ferroelectric orthorhombic hafnium oxide, Ti incorporated on the Hf sublattice (Ti(Hf)), charge +2, spin 1, about C1 symmetry, nucleus: Hf with 7 O at 2.10 to 2.22 Å, 3.26 Å from the atom with the most spin / r²SCAN on HSE06 geometries (remark: hardly checked against measurements for such a metal; a lower, rearranged state exists; the electron may be partly the host's own; the isotropic part lacks core polarization) / isotropic ¹⁷⁷Hf hyperfine coupling a -7.22 MHz / axial ¹⁷⁷Hf hyperfine coupling b (A∥ = a + 2b) -0.28 MHz